Simulation summary

AgF2H (space group R-3m) by SevenNet-l3i5 (machine-learned potential) -> B0 42 GPa